Calculated properties

When the gas-phase protolysis Ni(CH2CHCH2)Cp + CH3C(O)OH → Ni(CH2CHCH2)(CH3C(O)O) + CpH is calculated with ωB97X-D3(BJ), the Ni-O distance (new bond in the first product) is 1.96 Å, the Ni-O Mayer bond order (new bond in the first product) is 1.03, the Hirshfeld charge on the Ni in the first product is 0.18 e, the H-C distance (new bond in the second product) is 1.11 Å and the H-C Mayer bond order (new bond in the second product) is 0.92. When the gas-phase reaction Ni(OH)Cl + H2O → Ni(OH)2 + HCl is calculated with ωB97X-D3(BJ), the Ni-O distance (new bond in the first product) is 1.73 Å, the Ni-O Mayer bond order (new bond in the first product) is 1.05, the Hirshfeld charge on the Ni in the first product is 0.48 e, the H-Cl distance (new bond in the second product) is 1.28 Å and the H-Cl Mayer bond order (new bond in the second product) is 0.99.